Calculated properties

| Crystal | System | Functional | Bond angle Si-F-Si [degrees] |
|---|---|---|---|
| 4H-SiC | F<sub>C</sub>–V<sub>C</sub> center, 4H polytype, charge +3, C1 symmetry, atom: the defect's F, with 2 Si as neighbours | r2SCAN | 122 |